Computed values

gaseous Rh(allyl)3, name: tris(allyl)rhodium / binary-encounter-Bethe (BEB) theory on Hartree-Fock orbitals with an ωB97M-V threshold (remark: not checked against measurements; Hartree-Fock's electronic state may differ from DFT's) / total cross section for ionization by electron impact at 50 eV: 26.0 Å² / total cross section for ionization by electron impact at 70 eV: 27.6 Å² / total cross section for ionization by electron impact at 100 eV: 26.9 Å² / total cross section for ionization by electron impact at 200 eV: 21.5 Å² / total cross section for ionization by electron impact at 500 eV: 12.7 Å² / total cross section for ionization by electron impact at 1000 eV: 7.71 Å²